First-principles data

Hf2N2Se (Immm) by TM => theoretical band gap 2.06 eV
Hf4ZrSTe9 (Cm) by r²SCAN+D3(BJ) => theoretical band gap 0.00 eV
GeSi2 (1 1 0) surface (I41/amd), slab thickness 12.4 Å, H-passivated by DFT (PBEsol) => theoretical band gap 0.98 eV
TaWO4 (Cm), freestanding sheet, number of layers: 2 by v2-sregTM => theoretical band gap 0.00 eV
Fe2Co5RuGa8 (I4/mmm) by DFT (PBEsol) => theoretical band gap 0.00 eV
MgV2Ir3 (1 1 0) surface (P4/mmm), slab thickness = 9.9 Å by r²SCAN+SOC => theoretical band gap 0.00 eV
cesium tribromide (11-20) surface (R-3m), slab thickness = 12.8 Å by hybrid DFT (HSE06) => theoretical band gap 3.16 eV
HgAsP (R3m) by DFT (PBEsol) => theoretical band gap 0.00 eV